Calculated properties

## amorphous InGaZnO4 (cooled at 3 K/ps), Ga atom (neighbours O at 1.82, 1.87 and 1.88 Å; H at 1.53 Å; nearest metal Ga at 3.02 Å; 1.53 Å from the defect) at an O vacancy holding one H (charge -1; as H on metal; the missing O was bonded to 1 In and 2 Ga; nearest metals Ga at 1.6 Å, In at 1.6 Å, Ga at 2.2 Å, In at 3.1 Å and Ga at 3.6 Å)
DFT-r2SCAN results
remark: such values missed their lab check; a learned potential made the glass; metals trap two of the electrons, and in HSE06 such forms are almost never as stable as charge +1
C_Q(⁷¹Ga): 18.6 MHz
quadrupolar asymmetry: 0.87

## gas-phase protolysis Ru(CH3)Cp(CO)2 + N2H4 → Ru(NH2NH)Cp(CO)2 + CH4
transition-state theory with Eckart tunneling on ωB97M-V//ωB97X-D3(BJ) results
remark: this method missed its lab check on rates
log10 k at 100 °C (high-pressure limit, k in cm³ molecule⁻¹ s⁻¹): -39.7
log10 k at 200 °C (high-pressure limit, k in cm³ molecule⁻¹ s⁻¹): -34.6
log10 k at 300 °C (high-pressure limit, k in cm³ molecule⁻¹ s⁻¹): -31.2
log10 k at 400 °C (high-pressure limit, k in cm³ molecule⁻¹ s⁻¹): -28.7

## alpha-quartz silica, substitutional Zn on the Si site (Zn_Si), M_tot = 0 μ_B at q = 0, M_tot = 1 μ_B at q = -1
DFT-HSE06 results
(-/0) level relative to the valence band maximum: 2.28 eV
(-/0) level's depth below the conduction band minimum: 5.55 eV

## ZrO2 (Pca2₁) doped with Ce at 6.25% of the cation sublattice, (111)-oriented film, ε = -1% (biaxial), one Zr30Ce2O64 special quasirandom structure, monodomain, x1 along the long cell axis, x3 along P referenced to fluorite
r2SCAN+rVV10 results
remark: not checked against measurements
C44: 86 GPa
C55: 89 GPa
C66: 124 GPa

## a Ga vacancy near the interface of Al2O3 on GaN(0001), 6.1 Å into the GaN from interface 1, the Ga face, (0001), of GaN against Al2O3, at a site bonded to 4 N, Fermi level at the VBM of GaN, against α-Ga
HISS results
remark: one site in one model; not converged with the cell's size; a hybrid's energy for a metal is a doubtful reference; not checked against measurements
E_f (q = -3): 14.54 eV

## bare NiSi(010), in the setting Pnma, whose b is the shortest axis, O atom (bonded to H and C, and to Ni of the surface) of intact adsorbed EtCOOH, coverage 0.89 per nm²
r2SCAN ΔSCF on r2SCAN+rVV10 geometries results
remark: its lab check passed, but had no case like this; the thin slab distorts; the surface is metastable, as it has a lower form; at best metastable, as a reacted form is lower; a bond of the surface opens
binding energy of the O 1s photoemission line (zero at the Fermi level, calibrated using one measured line): 532.33 eV

## hexagonal Al3Ge2NiY3 in P-62m, hexagonal, r2SCAN-optimized geometry
HSE06 + Boltzmann transport with a constant mean free path results
remark: the same calculation in r2SCAN missed its lab check; a component's sign depends on the scattering that is assumed
low-field ordinary Hall constant at 295 K for a field applied along the a direction (positive if hole-like): -0.166 ×10⁻¹⁰ m³/C
normal Hall coefficient at 295 K in a weak magnetic field parallel to c (negative for n-type conduction): -0.667 ×10⁻¹⁰ m³/C
direction-averaged ordinary low-field Hall coefficient R_H at 295 K (negative for electrons): -0.333 ×10⁻¹⁰ m³/C

## antipolar orthorhombic (Pbca) Hf0.5Zr0.5O2 with Al on 6.25% of the cation sites, compensating vacancies on 1.56% of the O sites and uncompensated vacancies on 3.12% of the O sites, stress-free, one quasi-random Hf15Zr15Al2O61 cell
DFT-r2SCAN results
remark: not checked against measurements
min(a_pc, b_pc, c_pc): 5.012 Å
b_pc (a_pc ≤ b_pc ≤ c_pc): 5.055 Å
longest pseudocubic lattice parameter: 5.206 Å

## B2 LiPd, r2SCAN-optimized geometry
r2SCAN + Boltzmann transport with a constant mean free path results
remark: this method missed its lab check
apparent charge-carrier density from the modulus of the mean Hall constant at 295 K: 6.98 ×10²² cm⁻³
Hall mobility per nm of mean free path at 295 K: 0.867 cm² V⁻¹ s⁻¹

## short-circuited Mo(110)/Pca2_1-Hf0.5Zr0.5O2(001)/Mo(110) heterostructure, 8 cation planes thick, ordered alloy, bcc Mo strained to fit the film, abrupt single-domain model, polarization counted from cubic fluorite, with 1/2 O added and 1/2 H added for each outermost cation at its top interface
RPBE on r2SCAN+rVV10 geometries results
remark: not checked against measurements
difference in average electron barrier height of the two interfaces (polarization up minus down): -0.06 eV
energy of the up-polarized state relative to the down-polarized state: 0.06 J/m^2

## amorphous InGaO_x (In/Ga = 3/1), In atom (bonded to 6 O; 3.19 Å from the defect) at interstitial H (charge -1; as a hydroxyl; nearest metals In at 2.6 Å, In at 2.6 Å, In at 3.2 Å, Ga at 3.2 Å and In at 3.3 Å)
DFT-r2SCAN results
remark: not checked against measurements; a learned potential made the glass; it may ionize in a larger cell; metals trap two of the electrons, and in HSE06 such forms are almost never as stable as charge +1; without the cell's charged background, about 0.2 eV higher per unit of positive charge; with the core hole its sign may differ
initial-state In 1s core-level shift (CLS) from the mean In binding energy in the defect-free film: 0.42 eV
initial-state In 1s core-level binding energy shift relative to the same atom in the defect-free structure: -0.01 eV

## wurtzite AlN with Be on 16.7% of the cation sites and Si on 16.7% of the cation sites, stress-free, one quasi-random Al32Be8Si8N48 cell, single domain
DFT-PBEsol results
remark: the same calculation in r2SCAN+rVV10 missed its lab check
piezoelectric coefficient d33: 5.0 pm/V
piezoelectric coefficient d31: -2.0 pm/V
piezoelectric coefficient d15: -2.1 pm/V
clamped-film piezoelectric coefficient d33,f along c: 3.87 pm/V

## Si–Ge bond-breaking reaction of the SiGe model cluster SiH2(GeH3)-GeH3 with HF and AcOH in water, explicit solvation by 3 extra waters, 1 molar etchant in preassociated form, associative channel
LC-ωPBE-D3(BJ)/SMD//B3LYP-D4 results
remark: this method missed its lab check; the change with temperature is unreliable; ωB97M-V's barriers for Ge and SiGe are far above those from measured etch rates
lg(k/s⁻¹) per bond from Eyring theory at 80 °C and c(preassociated etchant) = 1 mol/L: -5.0

## amorphous WO3 surface (4.1 OH nm⁻²) representing the native oxide on W compared with the amorphous SiO2 surface (4.1 OH nm⁻²), initial uptake of tricarbonyl(trimethylenemethane)ruthenium after the inhibitor butylphosphonic acid (100 Pa; a layer with a one-molecule gap in each cell wherever it stays), precursor partial pressure 10 Pa
transition-state theory on r2SCAN+rVV10 (no better than guessing on published processes) results
remark: this method missed its lab check on sticking probabilities; first steps on ideal surfaces, not a film's selectivity; one patch of a glass that a learned potential made; the limits are for a further step that takes 1 s or no time; the reference surface relaxed to a lower form; the slab has a lower form; this approach missed its lab check on selectivity; uptake on SiO2 may be too high; uptake on oxidised W is rough
lower bound of log10 of the oxidized-W-to-SiO2 uptake-rate ratio at 250 °C: 10.6
lower bound of log10 of the oxidized-W-to-SiO2 uptake-rate ratio at 350 °C: 6.9
log10 of the oxidized-W/SiO2 uptake rate ratio, upper limit, at 250 °C: 12.8
log10 of the oxidized-W/SiO2 uptake rate ratio, upper limit, at 350 °C: 10.9

## interstitial H in a stack of orthorhombic Hf0.5Zr0.5O2 between TiN(111) electrodes, d = 1.8 Å from the electrode's outermost plane, interface 2, 6.3×10¹³ cm^-2
DFT-PBEsol results
remark: one site in one model; the oxide holds a little charge at the Fermi level; only its sign was checked against measurements
electron barrier shift (positive for an increase in effective work function): 0.04 eV

## the gas-phase reaction TiMe(NMe2)3 → TiMe(NMe2)2 + NMe2
a collision-limit estimate on ωB97M-V//PBE0-D3(BJ) results
remark: not checked against measurements; unsure, as CCSD(T) disagrees
log10 k_∞ (s⁻¹), upper bound, 200 °C: -15.2
log10 k_∞ (s⁻¹), upper bound, 300 °C: -8.9
log10 k_∞ (s⁻¹), upper bound, 400 °C: -4.5